Simulation summary

Within MGGAC, C10H12O8 (space group P-1) (under an applied pressure of 6 GPa) is found to have a hole mass (harmonic mean over directions) of 3.292 m_e.
Within PBEsol, RbMgAs (space group P4/nmm) (lattice fixed to that of RbMgSb) (remark: doubtful) is found to have a hole mass (harmonic mean over directions) of 0.822 m_e.
Within r2SCAN, CaSiCl6 (space group R-3) (remark: doubtful) is found to have a hole mass (harmonic mean over directions) of 4.356 m_e.
P4S9 (space group P21/c) (under uniaxial strain of -1% in the [100] direction) was studied in r2SCAN+D3(BJ) (remark: doubtful), where its hole mass (harmonic mean over directions) equals 2.784 m_e.